crystal; system; theory; remark; molecular adsorption energy (negative if bound) [eV]
bare Ru(0001); "MoCl5 adsorbed on a full inhibitor layer of 3-hexyne (bound by hexyne → C6H9* + ½ H2; 3.2 per nm²), less one molecule per cell,, 1.57 nm² cell"; rev-vdW-DF2//r2SCAN+rVV10; "not checked against measurements; its electronic state is in doubt"; -2.14
amorphous Al2O3 with 7.2 OH per nm²; "tricarbonyl(trimethylenemethane)ruthenium adsorbed on a full inhibitor layer of ethanol (bound by EtOH + OH* → C2H5O* + H2O; 5.4 per nm²), 1.11 nm² cell"; HSE06-D3(BJ)//r2SCAN+rVV10; "not checked against measurements; one patch of a glass that a learned potential made; the slab has a lower form"; -0.55
bare (110) face of molybdenum; "Mo(CO)6 adsorbed on a full inhibitor layer of bis(dimethylamino)dimethylsilane (bound by SiMe2(NMe2)2 → SiC6H17N2* + ½ H2; 2.0 per nm²), 1.54 nm² supercell"; rev-vdW-DF2//r2SCAN+rVV10; not checked against measurements; -0.44
non-crystalline HfO2 with 6.7 surface OH groups per square nanometer; hexamethyldisilazane adsorbed, 1.19 nm² supercell; optB88-vdW//r2SCAN+rVV10; "not checked against measurements; one patch of a glass that a learned potential made"; -1.21
non-crystalline SiO2 with 4.1 surface OH groups per square nanometer; "MoF6 adsorbed on a full inhibitor layer of trimethoxy(propyl)silane (bound by Si(nPr)(OMe)3 + H* → SiC5H13O2* + CH4O; 2.8 per nm²), 1.45 nm² supercell"; rev-vdW-DF2//r2SCAN+rVV10; "not checked against measurements; one patch of a glass that a learned potential made; the slab has a lower form"; -0.20
amorphous Si3N4 with 4.3 NH2 and 4.3 NH per nm²; WF6 adsorbed, 1.16 nm² cell; r2SCAN+rVV10; "not checked against measurements; one patch of a glass that a learned potential made; the adsorbed molecule has a nearly broken bond; the slab has a lower form"; -1.37
clean TiN(100) surface; "H2 adsorbed on a full inhibitor layer of pyridine (bound by pyridine → C5H4N* + ½ H2; 4.5 per nm²), 1.78 nm² supercell"; RPBE//r2SCAN+rVV10; r2SCAN+rVV10 missed its lab check on layers' densities and losses; 0.25
bare (110) face of tungsten; isopropanol adsorbed, 1.13 nm² supercell; optB88-vdW//r2SCAN+rVV10; not checked against measurements; -1.09
bare (111) face of copper; HCOOH adsorbed, 0.88 nm² supercell; r2SCAN+rVV10; -; -0.60
bare (111) face of platinum; MoF6 adsorbed, 1.07 nm² supercell; optB88-vdW//r2SCAN+rVV10; "not checked against measurements; a structure isn't fully relaxed; its electronic state is in doubt"; -0.53
m-ZrO2(-111) hydroxylated with 4.5 bridging OH nm⁻²; bis(tert-butylimido)bis(dimethylamido)molybdenum adsorbed, 1.33 nm² supercell; HSE06-D3(BJ)//r2SCAN+rVV10; "not checked against measurements; includes a rearrangement of the surface"; -2.44
bare (0001) face of cobalt; "MoCl5 adsorbed on a full inhibitor layer of acetylacetone (enol) (bound by Hacac → C5H7O2* + ½ H2; 2.7 per nm²), less one molecule per cell,, 1.47 nm² supercell"; rev-vdW-DF2//r2SCAN+rVV10; "not checked against measurements; the inhibitors move aside, over an unknown barrier"; -3.99
amorphous Ta2O5 with 4.7 OH per nm²; bis(ethylbenzene)molybdenum adsorbed, 1.27 nm² cell; optB88-vdW//r2SCAN+rVV10; "not checked against measurements; crowded by its periodic images; one patch of a glass that a learned potential made; the slab has a lower form"; -1.58